DFT results

| compound | case | theory | QTAIM charge of the Mg atom [e] | summed ligand Bader charge [e] | Mg atom outward displacement [angstrom] | length of the shortest bond between Mg and a surface atom [angstrom] | no. of Mg-surface bonds left |
|---|---|---|---|---|---|---|---|
| (10-14) facet of MgCl2 | top Mg atom (originally bonded to 5 Cl) carrying 1 THF, 1.56 nm² cell | r²SCAN+rVV10 | 1.75 | 0.00 | 0.31 | 2.44 | 5 |